Simulation summary

PET-OMat-S+D3(BJ) (machine-learned potential) predicts that C5H5NS3 (space group P-1) has a formation energy of 0.00 eV/atom.
PET-OMat-S (machine-learned potential) predicts that SrAu2ZnSn (space group C2) has a formation energy of -0.52 eV/atom.
LDA predicts that BiInS3 (space group R3m) has a formation energy of -0.59 eV/atom.
TPSS predicts that Hg3SSe2 (space group P3m1) (remark: doubtful: it includes the strain energy of another functional's geometry) has a formation energy of -0.14 eV/atom.
rev-vdW-DF2 predicts that In3B5N6As2 (space group Pmm2) has a formation energy of 0.29 eV/atom.
SCAN+rVV10 predicts that Al6PSb5 (space group Pmmm) (remark: doubtful: it includes the strain energy of another functional's geometry) has a formation energy of 0.17 eV/atom.
WC gives Ta5Ni (space group P4/mmm) (remark: doubtful: it includes the strain energy of another functional's geometry) a formation energy of -0.02 eV/atom.
r²SCAN gives Sc2Se3 (scandium sesquiselenide) (space group Immm) a formation energy of -1.48 eV/atom.